DFT (r2SCAN) predicts that the Sr_Ca defect in CaRuPd₂Ga₄ [No. 166] (1 in 4) has a substitution energy of -0.02 eV.